First-principles data

We ran transition-state theory on rev-vdW-DF2//r²SCAN+rVV10 on the reaction AlCl3 → AlCl2* + Cl* at a full inhibitor layer of aniline (bound by aniline → C6H6N* + ½ H2; 2.7 per nm²), less one molecule per cell, on W(110) (clean surface) (1.48 nm² cell, gas at 10 Pa) (remark: not checked against measurements; the product can fall back, so it assumes a further step that takes 1 s; with estimated vibrations) and found that its lg(r_net / s⁻¹) per site, competing pathways excluded, T = 150 °C is 0.1, its lg(r_net / s⁻¹) per site, competing pathways excluded, T = 250 °C is 0.1 and its lg(r_net / s⁻¹) per site, competing pathways excluded, T = 350 °C is 0.1. We ran rev-vdW-DF2//r²SCAN+rVV10 on the reaction [C4H9S]* + Ru(EtCp)(NC4H4) → EtCp* + [C4H9S]Ru(NC4H4) (Ru(EtCp)(NC4H4) = (ethylcyclopentadienyl)(pyrrolyl)ruthenium) at a full inhibitor layer of butanethiol (bound by BuSH → C4H9S* + ½ H2; 6.1 per nm²), less one molecule per cell, on Cu(111) (clean surface) (1.48 nm² cell) (remark: not checked against measurements; an inhibitor lifts off the surface, over an unknown barrier; an unconfirmed saddle; includes a rearrangement of the surface; the top may be a constrained point on the way into the layer) and found that its E_TS − E(separated reactants) is 2.07 eV and its activation energy from the adsorbed state is 2.61 eV. We ran r²SCAN+rVV10 on the reaction Ru(acac)3 → Ru(acac)2* + acac* (Ru(acac)3 = tris(acetylacetonato)ruthenium) on Ru(0001) (clean surface) (1.57 nm² cell) (remark: not checked against measurements) and found that its reaction energy with the products still adsorbed, referenced to the separated reactants is -4.64 eV. When H2O adsorbed on a full inhibitor layer of 3-hexyne (bound by hexyne + H* → C6H11*; 2.7 per nm²) on W native oxide, modeled as a-WO3 with 4.1 OH/nm² (1.46 nm² cell) is calculated with r²SCAN+rVV10 (remark: one patch of a glass that a learned potential made), the shortest adsorbate–surface H–O distance (H of the adsorbate, O of the surface) is 1.85 angstrom and the sum of the Bader net atomic charges over the adsorbed molecule is -0.02 e. We ran r²SCAN+rVV10 on the reaction [C4H10N]* + MoO2Cl2 → Cl* + [C4H10N]MoO2Cl* at a full inhibitor layer of butylamine (bound by BuNH2 → C4H10N* + ½ H2; 5.6 per nm²), less one molecule per cell, on bare TiN(100) surface (1.78 nm² cell) (remark: not checked against measurements; in the adsorbed product the ligand only bridges to the surface) and found that its reaction energy with the products still adsorbed, referenced to the separated reactants is -4.79 eV. When the reaction O-H* + HfCl4 → O-HfCl3* + HCl at a full inhibitor layer of 1,2,4-triazole (bound by triazole + OH* → C2H2N3* + H2O; 4.2 per nm²) on amorphous HfO2 with 6.7 OH per nm² (1.19 nm² cell, gas at 10 Pa) is calculated with transition-state theory on optB88-vdW//r²SCAN+rVV10 (remark: not checked against measurements; from a constrained structure, not a true saddle; one patch of a glass that a learned potential made; with estimated vibrations), the lg(r_net / s⁻¹) per site, competing pathways excluded, T = 150 °C is -17.2, the lg(r_net / s⁻¹) per site, competing pathways excluded, T = 250 °C is -11.9 and the lg(r_net / s⁻¹) per site, competing pathways excluded, T = 350 °C is -10.0. When the reaction Ru(PhEt)* + H2 → Ru(PhEt)(H2) (which leaves the surface, with the co-reactant's H-H bond parted) on amorphous Si3N4 with 4.3 NH2 and 4.3 NH per nm², carrying the product of Ru(PhEt)(Et-chd) → Ru(PhEt)* + Et-chd (1.16 nm² cell, gas at 10 Pa) is calculated with transition-state theory on rev-vdW-DF2//r²SCAN+rVV10 (remark: not checked against measurements; a higher saddle may lie on the way; a lower path may exist; a spin crossing wasn't calculated; a structure isn't fully relaxed; an upper limit; includes a rearrangement of the surface; its edge-sharing tetrahedra may be unusually reactive; its electronic state is in doubt; one patch of a glass that a learned potential made; the final products' energy is unknown; the precursor's own reaction is doubtful; the reference surface relaxed to a lower form; the slab has a lower form; the surface rearranged as it relaxed), the lg(r_net / s⁻¹) per site, competing pathways excluded, T = 150 °C is -1.1, the lg(r_net / s⁻¹) per site, competing pathways excluded, T = 250 °C is -0.3, the lg(r_net / s⁻¹) per site, competing pathways excluded, T = 350 °C is 0.3 and the lg(r_net / s⁻¹) per site, competing pathways excluded, T = 450 °C is 0.7. We ran rev-vdW-DF2//r²SCAN+rVV10 on the reaction Ru(dmpd)2 → Ru(dmpd)* + dmpd* (Ru(dmpd)2 = bis(2,4-dimethylpentadienyl)ruthenium) on non-crystalline Al2O3 with 7.2 surface OH groups per square nanometer (2.22 nm² cell) (remark: not checked against measurements; one patch of a glass that a learned potential made; other bonds change too; the slab has a lower form) and found that its reaction energy from the separated reactants to the adsorbed products, with the surface annealed is 1.36 eV. When the reaction O-H* + MoO2Cl2 → O-MoO2Cl* + HCl at a full inhibitor layer of butylphosphonic acid (bound by BuPO3H2 → PC4H10O3* + H*; 2.8 per nm²), less one molecule per cell, on native oxide of Co metal (wurtzite CoO(0001) model, 5.7 bridging OH groups per nm²) (1.40 nm² cell, gas at 10 Pa) is calculated with transition-state theory on r²SCAN+rVV10 (remark: not checked against measurements; with estimated vibrations), the lg(r_net / s⁻¹) per site, competing pathways excluded, T = 250 °C is 4.2, the lg(r_net / s⁻¹) per site, competing pathways excluded, T = 400 °C is 4.2 and the lg(r_net / s⁻¹) per site, competing pathways excluded, T = 550 °C is 4.1. We ran rev-vdW-DF2//r²SCAN+rVV10 on the reaction O-H* + Mn(EtCp)2 → O-Mn(EtCp)* + EtCpH (Mn(EtCp)2 = bis(ethylcyclopentadienyl)manganese) on methylated amorphous SiO2 (a model of SiOCH), with 2.8 Si-CH3 and 1.4 OH per nm² (1.45 nm² cell) (remark: r2SCAN+rVV10 missed its lab check on barriers; includes a change of spin, on which the methods differ by about 1 eV; one patch of a glass that a learned potential made; the slab may have a lower form) and found that its activation energy from the adsorbed state is 1.40 eV. We ran transition-state theory on r²SCAN+rVV10 on MoCl5 adsorbed on a full inhibitor layer of aniline (bound by aniline → C6H6N* + ½ H2; 3.9 per nm²), less one molecule per cell, on molybdenum (110) surface with an ordered (2×1) oxygen adlayer in three-fold hollows at half-monolayer coverage (1.82 nm² cell) (remark: not checked against measurements; the adsorbed precursor is ionized, so this holds only at about one per cell; with estimated vibrations) and found that its Arrhenius parameter E_a of molecular desorption at 400 °C is 1.22 eV, its log10 of the frequency factor for molecular desorption in s⁻¹ at 400 °C is 16.8, its log10(k_des/s⁻¹) for molecular desorption at 250 °C is 5.1, its log10(k_des/s⁻¹) for molecular desorption at 400 °C is 7.7 and its log10(k_des/s⁻¹) for molecular desorption at 550 °C is 9.4. We ran rev-vdW-DF2//r²SCAN+rVV10 on the reaction HfCp(OMe)3 → Hf(OMe)3* + C5H5* (HfCp(OMe)3 = (cyclopentadienyl)trimethoxohafnium) on clean (001) surface of C54-TiSi2 (1.57 nm² cell) (remark: r2SCAN+rVV10 missed its lab check on barriers; a higher saddle may lie on the way; the saddle may be that of another motion; the slab has a lower form) and found that its activation energy from the adsorbed state is 0.57 eV and its E_TS − E(separated reactants) is -2.70 eV.